First-principles data

dangling bond on nitrogen bridging two silicon atoms, with fluorine introduced, near the interface of a Si₂N₂O film on (001)-oriented Si, 4.6 Å into the amorphous Si2N2O from interface 1
functional: r²SCAN
remark: one site in one model; the site was built around H, so may be tight; a lower structure may be missing; not checked against measurements
energy required to remove F as a free atom with EF at the top of the Si valence band: 2.16 eV
Eb vs. free F atom (EF at Si midgap, positive if bound): 1.78 eV
Eb vs. free F atom (EF = EC of Si, positive if bound): 1.40 eV